Simulation summary

Within DFT-r2SCAN, TiNb4Al in P21/m is found to have a titanium electric field gradient (V$_{zz}$) of 0.75 ×10²¹ V/m², an EFG asymmetry (Ti) of 0.23, an abs(C$_{Q}$) for Ti of 4.46 MHz, a highest NQR transition frequency for Ti of 0.951 MHz, an aluminum electric field gradient (V$_{zz}$) of -0.53 ×10²¹ V/m² and an EFG asymmetry (Al) of 0.48.

CeHPo in P$\bar{6}$m2 was studied in DFT-r2SCAN, where its hydrogen electric field gradient (V$_{zz}$) equals -0.31 ×10²¹ V/m², its EFG asymmetry (H) equals 0.03, its abs(C$_{Q}$) for H equals 0.021 MHz, its highest NQR transition frequency for H equals 0.016 MHz, its polonium electric field gradient (V$_{zz}$) equals 13.9 ×10²¹ V/m² and its EFG asymmetry (Po) equals 0.06.

Tl3Pu2ZrS6 in C2/m was studied in r2SCAN+rVV10, where its zirconium electric field gradient (V$_{zz}$) equals 1.28 ×10²¹ V/m², its EFG asymmetry (Zr) equals 0.01, its abs(C$_{Q}$) for Zr equals 5.43 MHz and its highest NQR transition frequency for Zr equals 1.63 MHz.

Within DFT-r2SCAN, LiY$_{4}$Ru$_{3}$ in P4/mmm is found to have a lithium electric field gradient (V$_{zz}$) of 0.01 ×10²¹ V/m², an yttrium electric field gradient (V$_{zz}$) of 3.69 ×10²¹ V/m² and an EFG asymmetry (Y) of 0.86.

CaAgSnTe3 in P21/m was studied in r2SCAN+rVV10, where its silver electric field gradient (V$_{zz}$) equals 2.29 ×10²¹ V/m², its EFG asymmetry (Ag) equals 0.61, its calcium electric field gradient (V$_{zz}$) equals -0.52 ×10²¹ V/m², its EFG asymmetry (Ca) equals 0.93, its abs(C$_{Q}$) for Ca equals 0.514 MHz and its highest NQR transition frequency for Ca equals 0.100 MHz.

YHf3Zr2N6 in C2/m was studied in DFT-r2SCAN, where its yttrium electric field gradient (V$_{zz}$) equals -2.45 ×10²¹ V/m², its EFG asymmetry (Y) equals 0.52, its zirconium electric field gradient (V$_{zz}$) equals -1.54 ×10²¹ V/m², its EFG asymmetry (Zr) equals 0.04, its abs(C$_{Q}$) for Zr equals 6.53 MHz and its highest NQR transition frequency for Zr equals 1.96 MHz.

Within DFT-r2SCAN, SrNi$_{4}$SbAs$_{2}$ in P4/mmm is found to have a strontium electric field gradient (V$_{zz}$) of -2.11 ×10²¹ V/m², an EFG asymmetry (Sr) of 0.00, an abs(C$_{Q}$) for Sr of 15.6 MHz, a highest NQR transition frequency for Sr of 2.59 MHz, a nickel electric field gradient (V$_{zz}$) of -1.50 ×10²¹ V/m² and an EFG asymmetry (Ni) of 0.86.

Cr2RhN in P-6m2 was studied in DFT-r2SCAN, where its nitrogen electric field gradient (V$_{zz}$) equals -0.88 ×10²¹ V/m², its EFG asymmetry (N) equals 0.58, its abs(C$_{Q}$) for N equals 0.433 MHz and its highest NQR transition frequency for N equals 0.387 MHz.

GdCu2 in Imma was studied in DFT-r2SCAN, where its gadolinium electric field gradient (V$_{zz}$) equals -2.75 ×10²¹ V/m², its EFG asymmetry (Gd) equals 0.46, its abs(C$_{Q}$) for Gd equals 84.4 MHz, its highest NQR transition frequency for Gd equals 43.6 MHz, its copper electric field gradient (V$_{zz}$) equals 3.55 ×10²¹ V/m² and its EFG asymmetry (Cu) equals 0.11.

Cr$_{2}$Ni$_{3}$Rh$_{4}$ in C2/m was studied in DFT-r2SCAN, where its chromium electric field gradient (V$_{zz}$) equals -1.70 ×10²¹ V/m², its EFG asymmetry (Cr) equals 0.75, its abs(C$_{Q}$) for Cr equals 6.15 MHz and its highest NQR transition frequency for Cr equals 3.35 MHz.

Within r2SCAN+rVV10, CuInHfTe$_{2}$Se in Cmcm is found to have a tellurium electric field gradient (V$_{zz}$) of 8.51 ×10²¹ V/m², an EFG asymmetry (Te) of 0.25, a selenium electric field gradient (V$_{zz}$) of -3.65 ×10²¹ V/m² and an EFG asymmetry (Se) of 0.74.

C$_{22}$H$_{26}$Cd$_{2}$N$_{8}$O$_{18}$ in P$\bar{1}$ was studied in r2SCAN+rVV10, where its cadmium electric field gradient (V$_{zz}$) equals 8.00 ×10²¹ V/m² and its EFG asymmetry (Cd) equals 0.43.

Within r2SCAN+U+rVV10, C$_{6}$H$_{20}$CuMnO$_{16}$ in P$\bar{1}$ is found to have a copper electric field gradient (V$_{zz}$) of -16.2 ×10²¹ V/m², an EFG asymmetry (Cu) of 0.12, an abs(C$_{Q}$) for Cu of 86.0 MHz, a highest NQR transition frequency for Cu of 43.1 MHz, a manganese electric field gradient (V$_{zz}$) of 2.25 ×10²¹ V/m² and an EFG asymmetry (Mn) of 0.74.

MgRhAuZn in Pmmm was studied in DFT-r2SCAN, where its zinc electric field gradient (V$_{zz}$) equals 3.37 ×10²¹ V/m², its EFG asymmetry (Zn) equals 0.41, its abs(C$_{Q}$) for Zn equals 9.95 MHz and its highest NQR transition frequency for Zn equals 2.89 MHz.

KYMnS$_{3}$ in Cmcm was studied in r2SCAN+rVV10, where its manganese electric field gradient (V$_{zz}$) equals -3.66 ×10²¹ V/m², its EFG asymmetry (Mn) equals 0.15, its abs(C$_{Q}$) for Mn equals 29.2 MHz and its highest NQR transition frequency for Mn equals 8.73 MHz.

Sc$_{4}$Ni$_{2}$PdAg in R$\bar{3}$m was studied in DFT-r2SCAN, where its nickel electric field gradient (V$_{zz}$) equals -0.04 ×10²¹ V/m², its palladium electric field gradient (V$_{zz}$) equals 0.91 ×10²¹ V/m², its EFG asymmetry (Pd) equals 0.00, its abs(C$_{Q}$) for Pd equals 14.6 MHz, its highest NQR transition frequency for Pd equals 4.37 MHz and its silver electric field gradient (V$_{zz}$) equals -0.60 ×10²¹ V/m².

Within DFT-r2SCAN, NaAgRhCl$_{6}$ in P$\bar{3}$1c is found to have a rhodium electric field gradient (V$_{zz}$) of -2.18 ×10²¹ V/m², an EFG asymmetry (Rh) of 0.00, a chlorine electric field gradient (V$_{zz}$) of 21.0 ×10²¹ V/m², an EFG asymmetry (Cl) of 0.36, an abs(C$_{Q}$) for Cl of 41.4 MHz and a highest NQR transition frequency for Cl of 21.1 MHz.

Within DFT-r2SCAN, CaLa$_{2}$Ni$_{3}$Pt$_{6}$ in R$\bar{3}$m is found to have a calcium electric field gradient (V$_{zz}$) of 2.80 ×10²¹ V/m², an EFG asymmetry (Ca) of 0.00, an abs(C$_{Q}$) for Ca of 2.76 MHz, a highest NQR transition frequency for Ca of 0.592 MHz, a lanthanum electric field gradient (V$_{zz}$) of -1.58 ×10²¹ V/m² and an EFG asymmetry (La) of 0.00.

Within DFT-r2SCAN, V$_{5}$Mo$_{2}$Al$_{2}$ in P$\bar{1}$ is found to have a molybdenum electric field gradient (V$_{zz}$) of 4.05 ×10²¹ V/m², an EFG asymmetry (Mo) of 0.18, an abs(C$_{Q}$) for Mo of 2.15 MHz, a highest NQR transition frequency for Mo of 0.642 MHz, an aluminum electric field gradient (V$_{zz}$) of -1.58 ×10²¹ V/m² and an EFG asymmetry (Al) of 0.73.

Within DFT-r2SCAN, SrHg$_{2}$Sn$_{2}$ in C2/m is found to have a strontium electric field gradient (V$_{zz}$) of 1.84 ×10²¹ V/m², an EFG asymmetry (Sr) of 0.09, an abs(C$_{Q}$) for Sr of 13.6 MHz and a highest NQR transition frequency for Sr of 2.26 MHz.

Within DFT-r2SCAN, La$_{2}$PdO$_{2}$ in I4/mmm is found to have a lanthanum electric field gradient (V$_{zz}$) of 5.51 ×10²¹ V/m², an EFG asymmetry (La) of 0.00, an abs(C$_{Q}$) for La of 27.4 MHz, a highest NQR transition frequency for La of 5.88 MHz, an oxygen electric field gradient (V$_{zz}$) of 0.67 ×10²¹ V/m² and an EFG asymmetry (O) of 0.00.

Within r2SCAN+U+rVV10, LiAgCuBr4 in Imma is found to have a copper electric field gradient (V$_{zz}$) of 10.5 ×10²¹ V/m², an EFG asymmetry (Cu) of 0.18, an abs(C$_{Q}$) for Cu of 55.6 MHz and a highest NQR transition frequency for Cu of 27.9 MHz.

Within r2SCAN+U, ordered spinel Li$_{2}$NiMn$_{3}$O$_{8}$ is found to have a lithium electric field gradient (V$_{zz}$) of 0.048 ×10²¹ V/m², an EFG asymmetry (Li) of 0.00, an abs(C$_{Q}$) for Li of 0.046 MHz, a highest NQR transition frequency for Li of 0.023 MHz, a nickel electric field gradient (V$_{zz}$) of -1.26 ×10²¹ V/m² and an EFG asymmetry (Ni) of 0.00.

Hf$_{4}$C$_{2}$SbTe in P$\bar{6}$m2 was studied in DFT-r2SCAN, where its carbon electric field gradient (V$_{zz}$) equals 0.09 ×10²¹ V/m², its EFG asymmetry (C) equals 0.00, its antimony electric field gradient (V$_{zz}$) equals -13.0 ×10²¹ V/m², its EFG asymmetry (Sb) equals 0.00, its abs(C$_{Q}$) for Sb equals 171 MHz and its highest NQR transition frequency for Sb equals 51.2 MHz.